Crystal & Space group & Case & Functional & Average electron effective mass [m₀] \\
\hline
Na2SrSnO4 & P-6m2 & -0.8% uniaxial strain along [0001] & GLLB-SC & 0.68 \\